Within transition-state theory on HSE06-D3(BJ)//r2SCAN+rVV10 with a CCSD(T) cluster correction, the etch step (*O)3Si(CH3) + HF(g) + H2O(g) → (*O)3SiF + CH4(g) + H2O(g) (HF replacing CH3, with H2O as the proton's relay) on a-SiO2 with Si-CH3 species at an areal density of 4.1 nm⁻² (scission of the 1.84 Å bond at the Si with starting bonds Si-O 1.61, 1.64, 1.66 Å and Si-C 1.84 Å, in-plane cell area 1.45 nm²) (remark: r2SCAN+rVV10 missed its lab check on barriers; a lower path may exist; may include the release of crowding strain; one patch of a glass that a learned potential made; one site of one small amorphous model) is found to have a log10(k/s⁻¹) for barrier crossing from the adsorbed state at 25 °C of -32.3, a log10(k/s⁻¹) for barrier crossing from the adsorbed state at 250 °C of -13.5 and a log10(k/s⁻¹) for barrier crossing from the adsorbed state at 600 °C of -3.6.
Within transition-state theory on HSE06-D3(BJ)//r2SCAN+rVV10, the reaction SiH3Cl(g) → SiH3* + Cl* (dissociative adsorption) at two neighbouring atoms of a step's edge (bare Si and bare Si) on Si(001)-(2×1):H surface with SB steps of the nonrebonded type, bare only at the reaction site (surface cell area 4.73 nm²) (remark: r2SCAN+rVV10 missed its lab check on barriers; a spin crossing wasn't calculated) is found to have a log10(k/s⁻¹) from the adsorbed state at 800 °C of 10.4 and a log10(k/s⁻¹) from the adsorbed state at 1000 °C of 10.6.
Within transition-state theory on HSE06-D3(BJ)//r2SCAN+rVV10, the reaction SiHCl3(g) → SiHCl2* + Cl* (dissociative adsorption; the two halves go to the two atoms of one dimer) at whichever two nearby dimer atoms give the lowest path (bare Ge and bare Ge) on clean Si(001)-2×1 whose outermost atomic layer is Ge (surface cell area 2.36 nm²) (remark: r2SCAN+rVV10 missed its lab check on barriers) is found to have a log10(k/s⁻¹) from the adsorbed state at 800 °C of 10.0 and a log10(k/s⁻¹) from the adsorbed state at 1000 °C of 10.3.